Calculations on the (100) ordered Ta0.5Nb1.5C surface (Pmn21, orthorhombic) (9.2 Å slab) with DFT (PBEsol) yield a surface energy of 3.47 J/m^2.

With PBEsol+D3(BJ), we obtain for the (111) surface of diamond (carbon) (4.1 Å thick hydrogen-passivated film) a valence band maximum below the vacuum level of 3.99 eV.

With DFT (r2SCAN), we obtain for the (11-20) Ti2CAs surface (R-3m, rhombohedral) (6.3 Å slab) an average nearest-neighbor distance of 2.174 Å, a height difference between the highest and lowest nuclei in the film of 5.630 Å and a smallest interatomic separation of 2.013 Å.

With DFT (r2SCAN), we obtain for a neutral N interstitial in MnPd14Ga (P4/mmm) (32-atom cell, from the pure elements) an energy of formation of 1.49 eV.